formula & case & functional & remark & log10(R_W(110)/R_SiO$_{2}$) for uptake at 150 °C & log10(R_W(110)/R_SiO$_{2}$) for uptake at 350 °C \\
\hline
bare W(110) surface relative to amorphous SiO$_{2}$ with 4.1 OH nm⁻² & initial uptake of HfCl4 after the inhibitor benzotriazole (100 Pa; a layer with a one-molecule gap in each cell wherever it stays), precursor partial pressure 10 Pa & transition-state theory on r²SCAN+rVV10 (no better than guessing on published processes) & this method missed its lab check on sticking probabilities; first steps on ideal surfaces, not a film's selectivity; one patch of a glass that a learned potential made; the slab has a lower form; this approach missed its lab check on selectivity; uptake on SiO2 may be too low; uptake on W(110) may be too high & 0.0 & 2.1 \\